Calculated properties

According to r²SCAN, trigonal Al4In2P3Sb3 [P3m1, No. 156] has a ΔH_f of -0.35 eV atom⁻¹.
At the r²SCAN level, orthorhombic LiYSrSe3 [Cmcm, No. 63] shows a ΔH_f of -2.08 eV atom⁻¹.
According to RPA@r2SCAN, hexagonal AgPt [P-6m2, No. 187] has a ΔH_f of -0.06 eV atom⁻¹.
At the MACE-MPA-0+D3(BJ) (machine-learned potential) level, In3Ga5P2As6 [R3m] shows a ΔH_f of -0.24 eV atom⁻¹.
At the r2SCAN+SOC level, Sr2MgIn3 [Cm] (remark: doubtful: it includes the strain energy of another functional's geometry) shows a ΔH_f of -0.52 eV atom⁻¹.
At the vdW-DF-cx level, tetragonal Ni5PTe2 [I4/mmm, No. 139] (remark: doubtful: it includes the strain energy of another functional's geometry) shows a ΔH_f of -0.27 eV atom⁻¹.
According to r²SCAN, trigonal Sr3Se2Te [P-3m1, No. 164] has a ΔH_f of -2.25 eV atom⁻¹.
At the r2SCAN+rVV10 level, CoNi2Al3 [P-3m1] shows a ΔH_f of -0.59 eV atom⁻¹.